{"formula": "YSc2InN4", "sg": "P4/mmm", "case": "+2% biaxial strain in the (001) plane, other dimensions held", "xc": "DFT-HSE06", "calculated smallest direct gap [eV]": 1.071}
{"formula": "beta-W", "xc": "DFT (LDA)", "remark": "doubtful", "density of states within about 0.2 eV of the Fermi level [states/eV per atom]": 0.481}
{"formula": "elpasolite AlKCs2F6", "xc": "DFT-PBEsol", "remark": "without LO-TO splitting", "top optical phonon [cm-1]": 548}
{"formula": "GaInIr2Ca4N2", "sg": "I4/mmm", "xc": "rev-vdW-DF2", "volume [Å³/atom]": 19}